Computed values

Within r2SCAN, Zr2Cr3Si5 (space group #15) is found to have a magnetic moment per atom of 0.00 μB per atom. Within r2SCAN, Be3PN (space group #161) is found to have a magnetic moment per atom of 0.00 μB per atom. Within r2SCAN+rVV10, CuHfTaTe5 (space group #2) is found to have a magnetic moment per atom of 0.00 μB per atom. Ni3(PO4)2 (space group Cmce) was studied in r2SCAN+U (remark: the magnetic order is undecided), where its magnetic moment per atom equals 0.15 μB per atom. AuVCl6 (space group #14) was studied in r2SCAN+U+rVV10 (remark: the magnetic order is undecided), where its magnetic moment per atom equals 0.25 μB per atom. Within r2SCAN+rVV10, ScS2 (space group #12) is found to have a magnetic moment per atom of 0.00 μB per atom. Within r2SCANh, BaInReO6 (space group P-6c2) is found to have a magnetic moment per atom of 0.00 μB per atom. Be7C2N2 (space group I4/mmm) was studied in r2SCAN, where its magnetic moment per atom equals 0.00 μB per atom. MnNbP2O6 (space group #2) was studied in r2SCAN+U+rVV10 (remark: the magnetic order is undecided), where its magnetic moment per atom equals 0.00 μB per atom. Within r2SCAN, Ti3Ta3Mn6Ge5Si (space group Amm2) is found to have a magnetic moment per atom of 0.91 μB per atom. Within r2SCAN+rVV10, AgSn2Bi3 (space group #164) is found to have a magnetic moment per atom of 0.00 μB per atom. Within r2SCAN, MgSnP2 (space group P21/c) is found to have a magnetic moment per atom of 0.00 μB per atom. Li4CoFeS4 (space group #8) was studied in r2SCAN, where its magnetic moment per atom equals 0.00 μB per atom. Within r2SCAN+rVV10, Pt2GaSe5F (space group #2) is found to have a magnetic moment per atom of 0.00 μB per atom. Within r2SCAN+rVV10, AgCu3S8 (space group #12) is found to have a magnetic moment per atom of 0.00 μB per atom. Within r2SCAN, PaNi2Al3 (space group P6/mmm) is found to have a magnetic moment per atom of 0.00 μB per atom.